Calculated properties

When a Ga atom (bonded to 4 O; 3.08 Å from the defect) at an O vacancy holding one H (charge +1; as H on metal; the missing O was bonded to 2 Ga and 1 Zn; nearest metals Ga at 1.9 Å, Zn at 2.7 Å, Ga at 3.1 Å, Zn at 3.2 Å and Ga at 3.3 Å) in amorphous InGaZnO4 of low density (5.24 g/cm³) is calculated with DFT-r2SCAN (remark: such values missed their lab check; a learned potential made the glass), the ⁷¹Ga quadrupolar coupling constant C_Q is -20.6 MHz and the quadrupolar asymmetry parameter ηQ is 0.49.